Simulation summary

Task: estimate the r2SCAN+rVV10 on r2SCAN geometries result for an extra Mo atom in amorphous Ga2O3 (charge +4, Fermi level at mid-gap, mean over cells' lowest sites) (remark: not checked against measurements; a learned potential made the glass).
Answer: E_sol (ref. bulk Mo) -2.32 eV and solution energy referenced to the isolated Mo atom -8.31 eV